{"formula": "BaCu2O3", "sg": "Cmmm, No. 65", "xc": "hybrid DFT (HSE06)", "V/N [Å^3/atom]": 15.0}
{"formula": "NbTa2Mo6", "sg": "P-31m, No. 162", "xc": "PET-OMat-S (machine-learned potential)", "V/N [Å^3/atom]": 16.5}
{"formula": "LuIrSi3", "sg": "I4mm, No. 107", "xc": "DFT (r2SCAN)", "remark": "without LO-TO splitting", "highest phonon wavenumber at q = 0 (without LO–TO splitting) [cm^-1]": 445}
{"formula": "Cs2FeGeTe4", "sg": "I-42m, No. 121", "xc": "r2SCAN+rVV10", "magnetic moment [Bohr magnetons per atom]": 0.50}
{"formula": "Sn3Se4Te2", "sg": "P-3m1, No. 164", "xc": "HSE06+D3(BJ)", "enthalpy of formation [eV/atom]": -0.32}
{"formula": "HfZrSe3Te", "sg": "P3m1", "case": "+2% biaxial strain in the (0001) plane, other dimensions held", "xc": "r2SCAN+rVV10", "average nearest-neighbor distance [Å]": 2.732, "d_min(Se–first shell) [Å]": 2.675, "distance from Se to its farthest first-shell neighbor [Å]": 2.717}
{"formula": "Mg3CaO4", "sg": "Cmmm", "xc": "DFT (r2SCAN)", "remark": "doubtful", "directionally averaged lattice thermal conductivity κ_L at 300 K [W m⁻¹ K⁻¹]": 15.27, "directionally averaged lattice thermal conductivity at 300 K without isotope scattering [W m⁻¹ K⁻¹]": 15.66}
{"formula": "MoP2", "sg": "C2/m, No. 12", "xc": "hybrid DFT (HSE06)", "electronic DOS in a window of about ±0.2 eV centered on the Fermi energy [states/eV per atom]": 0.122}
{"formula": "baddeleyite-type TiO2", "case": "-1.5% equibiaxial strain in (001)", "xc": "MGGAC", "calculated energy band gap [eV]": 2.85, "observed": "unstrained TiO2 (phase not stated): band gap 3.0 eV (298 K)"}
{"formula": "Zr2Hf3Ir", "sg": "R-3m, No. 166", "xc": "DFT-PBEsol", "single-crystal elastic constant C33 [GPa]": 256.3, "single-crystal elastic constant C44 [GPa]": 62.71, "ν_VRH": 0.306, "longitudinal sound velocity v_l (polycrystalline) [km/s]": 4.194, "S-wave velocity of the polycrystalline material [km/s]": 2.219, "θ_D from the mean sound velocity [K]": 269.2}
{"formula": "Cu2ZnSnS3Se", "sg": "P1, No. 1", "case": "under uniaxial strain of +2% in the [010] direction, other dimensions fixed", "xc": "r2SCANh", "calculated energy band gap [eV]": 0.95}
{"formula": "delta′-Ti2N", "case": "-1% equibiaxial strain in (001)", "xc": "AM05", "electronic DOS in a window of about ±0.2 eV centered on the Fermi energy [states/eV per atom]": 0.406}
{"formula": "FeRuPt4", "sg": "Cmmm, No. 65", "xc": "PBEsol+SOC", "electronic DOS in a window of about ±0.4 eV centered on the Fermi energy [states/eV per atom]": 1.004, "max. atomic spin moment m_s [μ_B]": 2.894, "max. abs. orbital moment on a single atom [μ_B]": 0.024}
{"formula": "Y2RhGe", "sg": "Amm2, No. 38", "case": "with the lattice vectors of Y2AuGe", "xc": "DFT-PBEsol", "electronic DOS in a window of about ±0.2 eV centered on the Fermi energy [states/eV per atom]": 0.806, "average v_F [10⁵ m/s]": 2.918}
{"formula": "Ag2TeI6", "sg": "R-3, No. 148", "xc": "PET-OMat-S+D3(BJ) (machine-learned potential)", "lowest zone-center optical phonon frequency (negative if imaginary) [cm^-1]": 23.24}
{"formula": "Ni2In3", "sg": "P-3m1, No. 164", "xc": "r2SCAN+SOC", "calculated energy band gap [eV]": 0.00}
{"formula": "Cu2HgSiS4", "sg": "Pc, No. 7", "xc": "DFT-PBEsol", "lowest zone-center optical phonon frequency (negative if imaginary) [cm^-1]": 37.84}
{"formula": "α-Zn2V2O7", "case": "under uniaxial strain of -1.5% in the [001] direction", "xc": "hybrid DFT (HSE06)", "calculated energy band gap [eV]": 4.25}
{"formula": "CaAg4P2", "sg": "Cmmm, No. 65", "case": "at 10 GPa", "xc": "DFT (r2SCAN)", "remark": "without LO-TO splitting", "highest phonon wavenumber at q = 0 (without LO–TO splitting) [cm^-1]": 479}
{"formula": "Mg2ZnCdO4", "sg": "I-4, No. 82", "xc": "hybrid DFT (HSE06)", "enthalpy of formation [eV/atom]": -1.97}
{"formula": "TiRhPt", "sg": "P63/mmc, No. 194", "xc": "PBEsol+DMFT", "maximum long-time d-shell magnetic moment in the paramagnetic phase [μ_B]": 0.112, "largest unscreened (instantaneous) d-shell local moment [μ_B]": 1.556, "mass enhancement m*/m": 1.114}
{"formula": "ScInBiO2", "sg": "I4mm, No. 107", "case": "-1.2% equibiaxial strain in (001)", "xc": "DFT-PBEsol", "V/N [Å^3/atom]": 17.6}
{"formula": "Zn6ZrO8", "sg": "Fm-3m", "xc": "PBEsol+U+D3(BJ)-ATM", "single-crystal elastic constant C44 [GPa]": 79.62, "ν_VRH": 0.314, "longitudinal sound velocity v_l (polycrystalline) [km/s]": 6.181, "S-wave velocity of the polycrystalline material [km/s]": 3.218, "θ_D from the mean sound velocity [K]": 489.3}
{"formula": "Mg5Y", "sg": "Cmmm, No. 65", "case": "+2.4% shear deformation between [001] and [100]", "xc": "DFT (r2SCAN)", "average nearest-neighbor distance [Å]": 3.141, "d_min(Mg–first shell) [Å]": 3.015, "distance from Mg to its farthest first-shell neighbor [Å]": 3.366}
{"formula": "MnIn", "sg": "P6/mmm, No. 191", "xc": "SevenNet-0 (machine-learned potential)", "remark": "without LO-TO splitting", "highest phonon wavenumber at q = 0 (without LO–TO splitting) [cm^-1]": 242}
{"formula": "W2IrRu", "sg": "I4/mmm, No. 139", "xc": "MACE-MPA-0 (machine-learned potential)", "remark": "without LO-TO splitting", "highest phonon wavenumber at q = 0 (without LO–TO splitting) [cm^-1]": 170}
{"formula": "PdCuGa2", "sg": "P4/mmm", "xc": "DFT (r2SCAN)", "calculated energy band gap [eV]": 0.00}
{"formula": "HfPd3", "sg": "Pm-3m, No. 221", "xc": "DFT-PBEsol", "lowest zone-center optical phonon frequency (negative if imaginary) [cm^-1]": 115.5, "electron-phonon coupling strength λ": 0.059, "electron mean free path λ (300 K) [nm]": 51.29}
{"formula": "Rb2LaBiTe4", "sg": "P2/m", "xc": "PET-MAD-S 1.6 (machine-learned potential)", "lowest zone-center optical phonon frequency (negative if imaginary) [cm^-1]": 33.74}
{"formula": "Mg3Hf2Ru", "sg": "P4/mmm", "xc": "DFT (LDA)", "V/N [Å^3/atom]": 19.3}
{"formula": "Ba4ZnCd", "sg": "Cmmm", "xc": "rev-vdW-DF2", "K_0 [GPa]": 15}
{"formula": "NaAgF6", "sg": "R-3m", "case": "at 1.5 GPa", "xc": "DFT-PBEsol", "V/N [Å^3/atom]": 12.8}